First-principles data

Task: estimate the SCAN result for Sb substituting for Mo in TaMoS2Se2 [P-6m2] (1 in 4) (remark: doubtful).
Answer: density of states within about 0.4 eV of the Fermi level 0.501 states/eV per atom

Q: What does RPBE give for Zn_Be in Be4NiSi [F-43m] (substituted fraction x = 1/16) (remark: doubtful)?
A: The density of states within about 0.4 eV of the Fermi level is 0.258 states/eV per atom.

Task: estimate the optB88-vdW result for C15 HfZn2.
Answer: density of states within about 0.4 eV of the Fermi level 0.919 states/eV per atom

Q: What does PBEsol give for Ti4Nb3Al9 [P4/mmm]?
A: The density of states within about 0.4 eV of the Fermi level is 0.640 states/eV per atom.

Task: estimate the GFN1-xTB (tight binding) result for SiGe7 [Cm].
Answer: density of states within about 0.4 eV of the Fermi level 0.092 states/eV per atom and energy of mixing from Si and Ge in the P63/mmc structure -18.31 meV/atom

Q: What does PBEsol give for V6IrCo [Pm-3]?
A: The density of states within about 0.4 eV of the Fermi level is 0.908 states/eV per atom.

Q: What does r²SCAN give for Cr5Te8 [P-3m1]?
A: The density of states within about 0.4 eV of the Fermi level is 0.341 states/eV per atom, the spin polarisation near the Fermi level is 58.92 % and the largest spin moment on one atom is 3.417 μB.

Q: What does PBEsol give for Zn substituting for Al (next to 8 Al, 1 Nb and 3 Ti) in TiNbAl6 [C2/m] (8.33% Zn)?
A: The density of states within about 0.4 eV of the Fermi level is 0.377 states/eV per atom.

Q: What does PBEsol give for a neutral N vacancy in TiVCN [P4/mmm] (32-atom cell)?
A: The density of states within about 0.4 eV of the Fermi level is 0.529 states/eV per atom.

Task: estimate the r²SCAN result for neutral Ir_Pd (7-fold site) in IrPd2NiGe2 [P2_1/m] (supercell size: 24 atoms).
Answer: density of states within about 0.4 eV of the Fermi level 0.435 states/eV per atom

Task: estimate the LDA result for N_O (site 2 of 6) in CuZnO2 [P3m1] (substituted fraction x = 1/18).
Answer: density of states within about 0.4 eV of the Fermi level 0.750 states/eV per atom

Q: What does PBEsol give for Pt_Cr in CuCr2S4 [I4_1/amd] (substituted fraction x = 1/8)?
A: The density of states within about 0.4 eV of the Fermi level is 0.351 states/eV per atom, the spin polarisation near the Fermi level is 76.82 %, the net spin moment of the cell is 18.06 μB and the largest spin moment on one atom is 2.450 μB.